DFT results

With DFT-PBEsol, we obtain for tetragonal Nb-Ru-Co-Al compound NbRu5CoAl5 (space group I-4m2, No. 119) a mean atomic volume of 13.3 A^3/atom.

Calculations on tetragonal Cu-Ir compound Cu5Ir (space group P4/mmm, No. 123) with DFT-r2SCAN yield a mean atomic volume of 12.1 A^3/atom.

Calculations on orthorhombic lead oxide (PbO2) (space group Pnma, No. 62) with DFT-r2SCAN (remark: doubtful: the average over energy may be far from the value at the Fermi level itself, and can even change the other way) yield a density of states N(E) averaged over approximately E_F ± 0.4 eV of 0.552 states/eV per atom.

With DFT-PBEsol, we obtain for orthorhombic Cu4 Ge1 Hg2 Se8 Sn1 (space group Amm2, No. 38) (+2.25% shear strain between [010] and [100]) a computed electronic band gap of 0.00 eV.